We ran optB88-vdW//rev-vdW-DF2 on *SiH3 → *SiH2 + *H over Ru(0001) (remark: the same calculation in rev-vdW-DF2 missed its lab check) and found that its reaction barrier measured from the adsorbed reactant is 0.01 eV.
We ran rev-vdW-DF2 on *CH3C(CH2)CH2 → *CH3C(CH)CH2 + *H over Mo(110) (remark: this method missed its lab check) and found that its reaction barrier measured from the adsorbed reactant is 0.52 eV.
We ran RPBE//rev-vdW-DF2 on the reaction CO* → C* + O* on Rh(111) precovered with 9.9 CO per nm² (1.01 nm² cell) and found that its reaction barrier measured from the adsorbed reactant is 3.75 eV, its E_a of the reverse step, with the products adsorbed apart as the reference is 1.87 eV, its apparent activation barrier, referenced to the gas-phase reactant is 3.04 eV and its ΔE_TS relative to the clean surface (gas-phase reference for both) is 1.58 eV.